First-principles data

Q: What does DFT-HSE06 give for the (11-20) face of rhombohedral ordered Cd$_{0.4}$Zn$_{0.6}$S$_{0.4}$Se$_{0.6}$ (space group R3m, #160) (film thickness 6.0 Å)?
A: The valence band maximum below the vacuum level is 6.34 eV.